- CsKSiSe2S (C2/m): r2SCAN+rVV10 nearest neighbours (Si–S) 2.21 Å, nearest neighbours (Si–Se) 2.21 Å, nearest neighbours (K–Se) 3.25 Å, nearest neighbours (Cs–Se) 3.56 Å
- KTlTeO3 (P-3): r²SCAN nearest neighbours (Te–O) 1.86 Å, nearest neighbours (K–O) 2.72 Å, nearest neighbours (Tl–O) 2.83 Å
- MgGeBr4 (R-3m): r2SCAN+rVV10 nearest neighbours (Mg–Br) 2.69 Å, nearest neighbours (Ge–Br) 2.80 Å
- C14H16F3NO2 (P-1): r2SCAN+rVV10 nearest neighbours (H–N) 1.04 Å, nearest neighbours (C–H) 1.08 Å, nearest neighbours (C–O) 1.24 Å, nearest neighbours (C–C) 1.33 Å, nearest neighbours (C–F) 1.34 Å
- Sc6Rh5 (Immm): r²SCAN nearest neighbours (Sc–Rh) 2.75 Å
- CoGe13Si17P (P1): r²SCAN nearest neighbours (Co–P) 2.22 Å, nearest neighbours (Co–Si) 2.25 Å, nearest neighbours (Si–P) 2.30 Å, nearest neighbours (Co–Ge) 2.31 Å, nearest neighbours (Si–Si) 2.34 Å, nearest neighbours (Ge–P) 2.37 Å
- CaAg11Zn (C2/m): r²SCAN nearest neighbours (Ag–Zn) 2.64 Å, nearest neighbours (Ag–Ag) 2.70 Å, nearest neighbours (Ca–Ag) 3.34 Å
- Rb2YInCl6 (P2_1/c): r2SCAN+rVV10 nearest neighbours (Y–Cl) 2.63 Å, nearest neighbours (In–Cl) 3.06 Å, nearest neighbours (Rb–Cl) 3.23 Å
- NaSn2(AsO4)3 (R-3c): r²SCAN nearest neighbours (As–O) 1.67 Å, nearest neighbours (Sn–O) 2.02 Å, nearest neighbours (Na–O) 2.44 Å
- ZrZn7 (P4/mmm): r²SCAN nearest neighbours (Zn–Zn) 2.64 Å, nearest neighbours (Zr–Zn) 2.79 Å
- Fr3Ni2F7 (I4/mmm): r2SCAN+U nearest neighbours (Ni–F) 1.96 Å, nearest neighbours (Fr–F) 3.01 Å
- KBiCu2S3 (P-1): r²SCAN nearest neighbours (Cu–S) 2.25 Å, nearest neighbours (Bi–S) 2.58 Å, nearest neighbours (K–S) 3.17 Å
- MoFePt4 (C2/m): r²SCAN nearest neighbours (Pt–Pt) 2.69 Å, nearest neighbours (Fe–Pt) 2.72 Å, nearest neighbours (Mo–Pt) 2.73 Å
- K2ZnSi4O10 (P2_12_12_1): r²SCAN nearest neighbours (Si–O) 1.59 Å, nearest neighbours (Zn–O) 1.93 Å, nearest neighbours (K–O) 2.65 Å
- Sc4Pd3Ga (R-3m): r²SCAN nearest neighbours (Sc–Pd) 2.81 Å, nearest neighbours (Sc–Ga) 2.89 Å
- TiV3 (P4/nmm): r²SCAN nearest neighbours (V–V) 2.61 Å, nearest neighbours (Ti–V) 2.78 Å
- Ag8ZnGa6 (R-3): r²SCAN nearest neighbours (Ga–Ga) 2.59 Å, nearest neighbours (Ag–Ga) 2.61 Å, nearest neighbours (Ag–Zn) 2.77 Å
- CuFeAlO4 (C222_1): r2SCAN+U nearest neighbours (Al–O) 1.77 Å, nearest neighbours (Cu–O) 1.95 Å, nearest neighbours (Fe–O) 1.96 Å
- NbMoGaC (P-3m1): r²SCAN nearest neighbours (Mo–C) 2.12 Å, nearest neighbours (Nb–C) 2.18 Å, nearest neighbours (Mo–Ga) 2.74 Å
- NiRh3Zn4 (P4/mmm): r²SCAN nearest neighbours (Ni–Zn) 2.50 Å, nearest neighbours (Rh–Zn) 2.56 Å
- Si2BP (I-42d): r²SCAN nearest neighbours (Si–B) 2.01 Å, nearest neighbours (Si–P) 2.29 Å
- V3O5F (C2/m): r2SCAN+U nearest neighbours (V–O) 1.76 Å, nearest neighbours (V–F) 2.01 Å
- La3PtBi (Cmcm): r2SCAN+rVV10 nearest neighbours (La–Pt) 2.84 Å, nearest neighbours (La–Bi) 3.43 Å
- LaYZr2 (P4mm): r²SCAN nearest neighbours (Zr–Zr) 3.03 Å, nearest neighbours (Y–Zr) 3.17 Å, nearest neighbours (La–Zr) 3.31 Å